alpha-molybdenum disilicide; DFT-PBEsol (remark: doubtful: it includes the strain energy of another functional's geometry); ΔE relative to P6222: -27.76 meV/atom
WMo3Se8 in Pmm2; DFT-r2SCAN; directionally averaged hole effective mass (harmonic mean): 0.917 m₀
In2AlAs3 in I-4m2; DFT-PBE; formation energy from the elements: -0.3 eV per atom
CoAg3 in Imm2; MACE-MPA-0 (machine-learned potential); formation energy from the elements: 0.3 eV per atom
In2GeSiO7 in Cm, +2% uniaxial strain along [010], other dimensions held; DFT (LDA); calculated smallest direct gap: 2.139 eV
ZrLi8O6 in R-3; HSE06@PBE; calculated E_gap: 7.0 eV
Rh3PtNi2Al6 in P4mm, -1.5% biaxial strain in the (001) plane; r2SCAN+rVV10; volume: 13 Å^3/atom
SrPbY4O8 in Amm2; MACE-MPA-0 (machine-learned potential); Hill shear modulus: 36.84 GPa; E_Hill: 98.74 GPa; VRH Poisson's ratio: 0.340; longitudinal sound speed in the polycrystalline material: 5.064 km s⁻¹; aggregate shear-wave velocity VS: 2.492 km s⁻¹; θD from elastic constants: 333.6 K
In3Te4 in Fd-3m; DFT (LDA) (remark: without LO-TO splitting); maximum zone-center phonon frequency (no LO-TO splitting): 152 1/cm
V3NbSi4 in Pmmm; DFT-PBEsol; calculated E_gap: 0.0 eV
In3ScO6 in R3; PBE+U (remark: doubtful); directionally averaged hole effective mass (harmonic mean): 1.969 m₀
ordered Nb0.5Ta0.5C in P-6m2; LDA (VWN); calculated E_gap: 0.0 eV